Calculations on Ga4Re3MnSi4 [I4mm, No. 107] (+3% strain applied along the [110] axis) with DFT (PBEsol) yield an energy relative to the unstrained cell of 10.74 meV/atom and a uniaxial stress, positive in tension of 8.743 GPa.